Within r²SCAN + T-matrix and Boltzmann transport, substitutional Fe (Fe_Si) in diamond cubic Si (charge -1, 1 unpaired electron, no free-carrier scattering) (remark: this method missed its lab check on dopants that give free carriers; leaves out scattering by the defect's spin or reorientation; rough, as it's largely extrapolated to long waves; rough, as its electronic state depends on the k-points) is found to have a lattice thermal conductivity at 300 K for a defect concentration of 1 × 10²¹ cm⁻³ of 8.75 W m⁻¹ K⁻¹.